DFT results

Within optB88-vdW//rev-vdW-DF2, Al(CH3CH(CH2)CH3)3 adsorbed on Al/Ni-terminated NiAl(110) precovered with 7.3 CO per nm² (1.64 nm² cell) (remark: a rough estimate, and no saddle) is found to have a ΔE_pen of the molecule through the layer, relative to the free gas-phase molecule of -0.16 eV.